Simulation summary

| Crystal | Symmetry | Case | Method | Remark | Result |
|---|---|---|---|---|---|
| iridium (Ir) | Fm-3m, cubic | [11-2] shear on (111) at fixed hydrostatic p = 8 GPa, other σij relaxed, σ and ε taken with respect to the unsheared state at p | r²SCAN | past the first instability in r2SCAN | change in volume when sheared to 12.2% strain 0.7 %; change in volume when sheared to 14% strain 0.9 %; change in volume when sheared to 15.2% strain 1.1 %; change in volume when sheared to 17.5% strain 1.4 %; change in volume when sheared to 21% strain 1.9 % |
| tungsten (W) | Im-3m, cubic | stretched along [111] with all other stress components relaxed to a constant 8 GPa hydrostatic pressure, stress and strain in excess of their hydrostatic values | r²SCAN | - | ΔV/V0 at 15% tensile strain 6.0 %; ΔV/V0 at 17.5% tensile strain 7.2 %; ΔV/V0 at 20% tensile strain 8.3 %; ΔV/V0 at 22.5% tensile strain 9.4 %; ΔV/V0 at 25% tensile strain 10.4 %; ΔV/V0 at 27.5% tensile strain 11.1 % |
| lithium tantalate (LiTaO3) | R3c, rhombohedral | LiNbO3 prototype, uniaxial deformation normal to the (11-20) plane, zero transverse strain | r²SCAN | - | ΔV/V0 at 12% tensile strain 12.0 %; ΔV/V0 at 15% tensile strain 15.0 %; ΔV/V0 at 18% tensile strain 18.0 % |
| aluminum nitride (AlN) | P63mc, hexagonal | ordered alloy with Be on 1 of 8 Al sites, wurtzite-type, uncharged Al7BeN8 cell in space group P3m1, [0001] tensile loading with all other stresses relaxed to zero | r²SCAN | - | ΔV/V0 at 1% tensile strain 0.4 %; ΔV/V0 at 2.5% tensile strain 1.1 %; ΔV/V0 at 5% tensile strain 2.5 %; ΔV/V0 at 7.5% tensile strain 4.3 %; ΔV/V0 at 8.8% tensile strain 5.2 %; ΔV/V0 at 10% tensile strain 6.1 % |
| silicon (Si) | Fd-3m, cubic | ordered alloy with Ge on 1 of 8 Si sites, neutral Si7Ge supercell, space group P-43m, (111)[11-2] shear, all other stress components relaxed | r²SCAN | - | change in volume when sheared to 21% strain -1.4 %; change in volume when sheared to 24.5% strain -2.0 %; change in volume when sheared to 28% strain -2.7 %; change in volume when sheared to 31.5% strain -3.5 %; change in volume when sheared to 35% strain -4.4 %; change in volume when sheared to 38.5% strain -5.3 % |
| carbon (C) | P63/mmc, hexagonal | layered graphitic form, fully relaxed tensile deformation in the [0001] direction | r2SCAN+rVV10 | - | ΔV/V0 at 15% tensile strain 15.1 %; ΔV/V0 at 17.5% tensile strain 17.6 %; ΔV/V0 at 20% tensile strain 20.1 %; ΔV/V0 at 22.5% tensile strain 22.6 % |
| RuAl | Pm-3m | in compression along [100], other stresses relaxed | r²SCAN | the structure may change to another form before the highest stress; past the first instability in r2SCAN | relative volume change at 19.5% compressive strain -4.1 %; relative volume change at 20% compressive strain -3.5 %; relative volume change at 22% compressive strain -2.3 %; relative volume change at 24% compressive strain -1.5 %; relative volume change at 26% compressive strain -1.0 %; relative volume change at 28% compressive strain -1.1 % |
| indium phosphide (InP) | F-43m, cubic | under equibiaxial tensile strain in the (100) plane, relaxed along the normal | r²SCAN | - | relative volume change at 0.8% biaxial strain 0.7 %; relative volume change at 2% biaxial strain 1.7 %; relative volume change at 4% biaxial strain 3.2 %; relative volume change at 6% biaxial strain 4.6 %; relative volume change at 8% biaxial strain 5.6 %; relative volume change at 10% biaxial strain 6.4 % |
| aluminum (Al) | Fm-3m, cubic | stretched along [111] with all other stress components relaxed to a constant 4 GPa hydrostatic pressure, stress and strain in excess of their hydrostatic values | r²SCAN | - | ΔV/V0 at 1% tensile strain 0.5 %; ΔV/V0 at 2.5% tensile strain 1.2 %; ΔV/V0 at 5% tensile strain 2.6 %; ΔV/V0 at 7.5% tensile strain 4.1 %; ΔV/V0 at 10% tensile strain 5.7 %; ΔV/V0 at 12.5% tensile strain 7.5 % |
| molybdenum (Mo) | Im-3m, cubic | stretched along [111] with all other stress components relaxed to a constant 4 GPa hydrostatic pressure, stress and strain in excess of their hydrostatic values | r²SCAN | - | ΔV/V0 at 1% tensile strain 0.3 %; ΔV/V0 at 2.5% tensile strain 0.9 %; ΔV/V0 at 5% tensile strain 1.7 %; ΔV/V0 at 7.5% tensile strain 2.6 %; ΔV/V0 at 10% tensile strain 3.5 %; ΔV/V0 at 12.5% tensile strain 4.3 % |
| tantalum (Ta) | Im-3m, cubic | under equibiaxial tensile strain in the (100) plane, relaxed along the normal | r²SCAN | - | relative volume change at 0.8% biaxial strain 0.6 %; relative volume change at 2% biaxial strain 1.5 %; relative volume change at 3% biaxial strain 2.2 %; relative volume change at 3.5% biaxial strain 2.5 %; relative volume change at 3.8% biaxial strain 2.5 %; relative volume change at 4% biaxial strain 2.5 % |
| GaAs | F-43m | in tension along [111], other stresses relaxed | r²SCAN | - | ΔV/V0 at 1% tensile strain 0.7 %; ΔV/V0 at 2.5% tensile strain 1.7 %; ΔV/V0 at 5% tensile strain 3.5 %; ΔV/V0 at 7.5% tensile strain 5.4 %; ΔV/V0 at 10% tensile strain 7.5 %; ΔV/V0 at 12.5% tensile strain 9.6 % |